DFT results

When a neutral missing phosphorus atom in InP (32-atom host supercell) is calculated with DFT (PBE) (remark: doubtful), the total spin magnetic moment of the cell is 0.500 Bohr magnetons and the maximum atom-resolved spin moment is 0.021 Bohr magnetons.
We ran r2SCAN meta-GGA on a (110) film of RhAl (about 8 Å thick, with Zr for the outermost Al) and found that its mean density of states in a window of roughly ±0.2 eV centred on E_F is 0.574 states/eV per atom.